formula; system; method; remark; net Mo growth per cycle (100 °C) [atoms/nm²]; net Mo growth per cycle (200 °C) [atoms/nm²]; net Mo growth per cycle (300 °C) [atoms/nm²]; net Mo growth per cycle (400 °C) [atoms/nm²]
thermal ALD of Mo on Mo(110) from Mo((CH3)3CN)2(N(CH3)2)2, then O2, then H2; doses: 10 Pa for 2 s then 100 Pa for 10 s then 100 Pa for 10 s, with 5 s purges; a mean-field microkinetic model on rev-vdW-DF2 (worse than guessing on published processes); "this model missed its lab check; the model has no sink for the precursor's carbon, so any that stays limits growth; saturation is unsure, as dense layers rebuild the surface; no growth of Mo, with solid MoO2 favoured; that may be false, as this functional puts deposition too far uphill"; 0.00; 0.00; 0.00; 0.00